r2SCAN+rVV10 predicts that Ac3Ge2S3 in I4/mmm has a formation energy from the elements of -1.8 eV atom⁻¹.